According to RPBE//rev-vdW-DF2, the reaction Ru(dmbd)(CO)3* → Ru(CO)3* + dmbd* on Ru(0001) precovered with 0.6 dmbd per nm² (1.59 nm² cell, dmbd: 2,3-dimethylbutadiene) (remark: a ligand is bound by another atom than usual; DFT didn't follow the whole path) has an activation barrier from the adsorbed reactant of 1.21 eV.